Calculated properties

## AlH[CH3C(NCH3)2] adsorbate on the (0001) facet of Co, Me-amd: N,N'-dimethylacetamidinate
RPBE//rev-vdW-DF2 results
remark: the same calculation in rev-vdW-DF2 missed its lab check
formation energy (reference phases: Al(s), CH4(g), NH3(g), H2(g)): 3.39 eV

## Ta(NH)Cl2 on N-terminated ε-TaN(10-11)
RPBE//rev-vdW-DF2 results
remark: the same calculation in rev-vdW-DF2 missed its lab check; some starts fell apart, so it may be short-lived
formation energy (reference phases: Ta(s), HCl(g), NH3(g), H2(g)): -4.47 eV